Computed values

Task: estimate the DFT (r2SCAN) result for AlBiMg14 (Amm2, no. 38).
Answer: computed band gap with spin-orbit coupling 0.00 eV

Task: estimate the DFT (r2SCAN) result for PdSnTe (Pbca).
Answer: computed band gap with spin-orbit coupling 0.00 eV

Task: estimate the DFT (r2SCAN) result for Ba$_2$Au$_2$Sn$_3$ (Cmcm, no. 63).
Answer: computed band gap with spin-orbit coupling 0.00 eV

Q: What does DFT (r2SCAN) give for Ca$_2$Ir$_3$In$_5$ (Cmc2$_1$, no. 36)?
A: The computed band gap with spin-orbit coupling is 0.00 eV.